Simulation summary

one-shot HSE06 on r²SCAN+rVV10 orbitals and geometries predicts that a free-standing (001) film of 6 cation layers cut from monoclinic (P21/c) HfO2 (2×1 cell, bare, doped with 2 N for O and 1 O vacancy per 53 Å² cell, dopants in the outermost cation layer) (remark: the same calculation in r2SCAN+rVV10 missed its lab check) has a dopant segregation energy ΔE_seg from the middle of the film (negative when favoured) of -0.641 eV per N. LDA on r²SCAN+rVV10 geometries gives a free-standing (101) film of 6 cation layers cut from tetragonal (P42/nmc) Hf0.5Zr0.5O2 (indexed on a 3.6 × 3.6 × 5.2 Å cell, Hf and Zr in alternate planes, bare, doped with 2 N for O and 1 O vacancy per 45 Å² cell, dopants in the outermost cation layer) (remark: the same calculation in r2SCAN+rVV10 missed its lab check; the doped film is only metastable; the doped film is only metastable with the dopants in the middle) a dopant segregation energy ΔE_seg from the middle of the film (negative when favoured) of -0.261 eV per N.